Simulation summary

1. Rh(C2H4)2Cp adsorbed on Rh(211): rev-vdW-DF2 (remark: some starts fell apart, so it may be short-lived) shortest Rh-Rh bond length at the adsorbate/surface interface 2.71 Å, shortest C–Rh bond length between adsorbate and surface 2.11 Å, longest Rh–C bond in the adsorbed species 2.20 Å, maximum C-C bond length within the adsorbate 1.49 Å